First-principles data

When Sn4Ge3 (P1) is calculated with BEEF-vdW, the density of states within about 0.4 eV of the Fermi level is 0.111 states/eV per atom.

When Li substituting for Mg (site 1 of 2) in Mg3Pt12Au (P4/mmm) (1 in 6) is calculated with r2SCAN+D3(BJ)+SOC, the density of states within about 0.4 eV of the Fermi level is 0.774 states/eV per atom.

We ran DFT-PBEsol on Ti5NbSb2 (P-4m2) and found that its density of states within about 0.4 eV of the Fermi level is 1.379 states/eV per atom.

We ran r2SCAN-L on Nb-site Ni in 1T-NbS2 (1 in 9) and found that its density of states within about 0.4 eV of the Fermi level is 0.515 states/eV per atom.

When YCu3Al2 (Cmcm) is calculated with DFT (r2SCAN), the density of states within about 0.4 eV of the Fermi level is 0.385 states/eV per atom.

When La2AgSi2 (C2/m) is calculated with r2SCAN-L, the density of states within about 0.4 eV of the Fermi level is 0.646 states/eV per atom.

We ran BEEF-vdW on MgHfZrZn (P4mm) and found that its density of states within about 0.4 eV of the Fermi level is 0.734 states/eV per atom.

When Hf2Ti2Mn3Ir (Pmmm) is calculated with DFT (LDA), the density of states within about 0.4 eV of the Fermi level is 0.967 states/eV per atom, the spin polarisation near the Fermi level is -14.43 % and the largest spin moment on one atom is 0.291 μB.

We ran hybrid DFT (HSE06) on Ta-site W in a sheet of TaMoS2Te2 (1 in 6) and found that its density of states within about 0.4 eV of the Fermi level is 0.310 states/eV per atom.

We ran DFT (r2SCAN) on a neutral Ni vacancy (site 1 of 3) in Fe3Co4Ni5 (P2/m) (24-atom cell) and found that its density of states within about 0.4 eV of the Fermi level is 0.667 states/eV per atom, its spin polarisation near the Fermi level is -58.80 %, its net spin moment of the cell is 37.91 μB and its largest spin moment on one atom is 3.096 μB.

We ran DFT-PBEsol on Sc10Ge4N3 (I4/mmm) and found that its density of states within about 0.4 eV of the Fermi level is 0.587 states/eV per atom.

We ran MS-PBEl on a neutral C interstitial defect in Ni2Cu13 (P-1) (30-atom cell) and found that its density of states within about 0.4 eV of the Fermi level is 0.411 states/eV per atom.

We ran DFT (LDA) on Y2Ag2Mg3 (C2/m) and found that its density of states within about 0.4 eV of the Fermi level is 0.680 states/eV per atom.

When a neutral S antisite on the C site in Sc8CN3S3 (R-3m) (60-atom cell) is calculated with DFT-PBEsol, the density of states within about 0.4 eV of the Fermi level is 0.349 states/eV per atom.

When La2Pd2Au3 (C2/m) is calculated with DFT-PBEsol, the density of states within about 0.4 eV of the Fermi level is 0.483 states/eV per atom.

We ran hybrid DFT (HSE06) on Ir-site Pd (4-fold site) in Mg2MnIr5B2 (P4/mbm) (1 in 20) (remark: not the ground state) and found that its density of states within about 0.4 eV of the Fermi level is 0.238 states/eV per atom, its spin polarisation near the Fermi level is 3.34 %, its net spin moment of the cell is 15.91 μB and its largest spin moment on one atom is 4.049 μB.

We ran DFT (LDA) on Rb2CaAgF6 (P4/mmm) and found that its density of states within about 0.4 eV of the Fermi level is 0.221 states/eV per atom.

When CaHfCu4Al2 (P-6m2) is calculated with DFT-PBEsol, the density of states within about 0.4 eV of the Fermi level is 0.445 states/eV per atom.

We ran hybrid DFT (HSE06) on LaZnGa3 (P-1) and found that its density of states within about 0.4 eV of the Fermi level is 0.258 states/eV per atom.

We ran hybrid DFT (HSE06) on a neutral S vacancy in Pd3Sb2S2 (I213) (28-atom cell) (remark: doubtful: the cells may differ in a second way, such as a distortion that only some of them made, so their differences needn't come from the stated change) and found that its density of states within about 0.4 eV of the Fermi level is 0.255 states/eV per atom.

We ran r2SCAN+SOC on Sn-site Sb in Zr5Sn3Si (P63/mcm) (1 in 12) and found that its density of states within about 0.4 eV of the Fermi level is 0.524 states/eV per atom.

We ran DFT (r2SCAN) on Ti-site Bi (6-fold site) in Ti4ZnN3 (P63/mmc) (12.5% Bi) and found that its density of states within about 0.4 eV of the Fermi level is 0.425 states/eV per atom.

When a neutral Sc vacancy in YScPd2 (Fm-3m) (32-atom cell) is calculated with OFR2, the density of states within about 0.4 eV of the Fermi level is 0.617 states/eV per atom.

We ran r2SCAN-L on a neutral Pt vacancy (5-fold site) in Ca2TaPt3Ge4 (P-4m2) (30-atom cell) and found that its density of states within about 0.4 eV of the Fermi level is 0.417 states/eV per atom.